Computed values

| Formula | Space group | System | Theory | Remark | Result |
|---|---|---|---|---|---|
| NbBiSr$_{2}$O$_{6}$ | R3 | - | r²SCAN | - | median optical transition energy E$_{med}$ 6.780 eV |
| ZnNb$_{4}$Ti$_{4}$ (100) | I4/mmm | film thickness 18.7 Å | r²SCAN | - | average nearest-neighbor distance 2.761 angstrom; height difference between the highest and lowest nuclei in the film 17.13 angstrom; separation of the closest pair of atoms 2.717 angstrom |
| Ni6AuZn5 | P2/m | neutral Zn vacancy (next to 2 Au, 8 Ni and 2 Zn), 24-atom cell, from the pure elements | optB86b-vdW | doubtful: it includes the strain energy of another functional's geometry | ΔE$_{f}$ 2.06 eV |
| HgCd$_{2}$Mg$_{2}$SeTe$_{4}$ | Cm | - | r²SCAN | - | electron effective mass m* 0.13 m_e |